First-principles data

r²SCAN (VASP) predicts that Cr interstitial at the (111) intrinsic stacking fault in cubic Ge in Fd-3m (q = +1) has a μ_Cr (lowest-energy fault site) of 3.98 Bohr magnetons and a μ(Cr) far from the fault of 3.86 Bohr magnetons.
r2SCAN meta-GGA predicts that Cr replacing Ti at the peak of the γ-surface path for a 1/2[1-10] displacement on (110) in cubic N1 Ti1 in Fm-3m has a magnetic moment of Cr at the site nearest the fault plane of 2.66 Bohr magnetons and a μ(Cr) far from the fault of 2.35 Bohr magnetons.
r2SCAN meta-GGA gives Cr replacing Ir at the peak of the γ-surface path for a 1/6[11-2] displacement on (111) in cubic Ir in Fm-3m a magnetic moment of Cr at the site nearest the fault plane of 2.43 Bohr magnetons and a μ(Cr) far from the fault of 2.23 Bohr magnetons.
PBEsol on r²SCAN geometries gives Cr incorporated on the Al sublattice in cubic Al3 Sc1 in Pm-3m a magnetic moment on the Cr atom of 2.88 Bohr magnetons.